Calculated properties

According to PBEsol, the band of the Si-H stretch of SiH bonded to three Si (one mode per cell) at the reacting site after the step SbH3(g) → SbH2* + H* (at the two atoms of one dimer (bare Si and bare Si)) on clean Si(001)-2×1 (2.4 nm² cell) (remark: not checked against measurements; the product may have lower forms; rough, from few k-points) has an infrared intensity (per cell, summed over both in-plane directions) of 15 km/mol.
At the rev-vdW-DF2 level, the band of the Si-H stretch of SiH2 bonded to two O (2 modes per cell) at the reacting site after the step O-H* + O-SiH3* → (O)2SiH2* + H2 (earlier: SiH3(NiPr2) binds at O-H and loses NiPr2 as HNiPr2) on amorphous SiO2 with 4.1 OH per nm² (1.5 nm² cell) (remark: not checked against measurements; one small patch, and a learned potential made the glass; the product may have lower forms) shows an infrared intensity (per cell, field normal to the surface) of 63 km/mol.
At the r2SCAN+rVV10 level, the band of the rock of NH2 bonded to Si (one mode per cell) at the reacting site after the step N-MoCl4* + NH3 → N-MoCl3(NH2)* + HCl (earlier: MoCl5 binds at N-H and loses Cl as HCl; one surface proton had also moved) on β-Si3N4(0001) with 6.0 NH2 and 6.0 NH per nm² (1.5 nm² cell) (remark: not checked against measurements; the product may have lower forms; less sure, as it couples to atoms that were held) shows an infrared intensity (per cell, field normal to the surface) of 0.3 km/mol.
At the PBEsol level, the band of the O-C stretch of C bonded to Mo and O (the higher in wavenumber of 2 such; one mode per cell) at the reacting site after the step Mo(CO)6 → Mo(CO)5* + CO on HfO<sub>2</sub>(-111) (monoclinic, hydroxylated, terminal OH 2.3/nm², bridging OH 2.3/nm²) (simulation cell of 1.3 nm²) (remark: not checked against measurements; the product may have lower forms; rough, from few k-points) shows an infrared intensity (per cell, summed over both in-plane directions) of 1700 km/mol.
At the PBEsol level, the band of the twist of SiH2 bonded to Ge and Si (mixed with the rock of SiH3 bonded to Si; wag of SiH2 bonded to Ge and Si; one mode per cell) at the reacting site after the step Si2H6(g) → Si2H5* + H* (at neighbouring atoms of two dimers in one row (bare Ge and bare Ge)) on germanium (001) (clean, 2x1 reconstruction) (simulation cell of 2.6 nm²) (remark: not checked against measurements; the product may have lower forms) shows an infrared intensity (per cell, field normal to the surface) of 0.9 km/mol.
According to rev-vdW-DF2, the band of the bend of OH bonded to two Al and Hf (the higher in wavenumber of 2 such; one mode per cell) at the reacting site after the step O-H* + HfI4 → O-HfI3* + HI on hydroxylated (0001) surface of α-Al<sub>2</sub>O<sub>3</sub> at a bridging OH coverage of 15.3 nm⁻² (simulation cell of 1.4 nm²) (remark: not checked against measurements; the product may have lower forms) has an infrared intensity (per cell, field normal to the surface) of 68 km/mol.